First-principles data

crystal; case; method; strain energy Es [meV atom⁻¹]; tension-positive uniaxial stress [GPa]
CsCl-type AgMg; +3% uniaxial strain along [110], other dimensions held; EAM (force field); 6.393; 3.321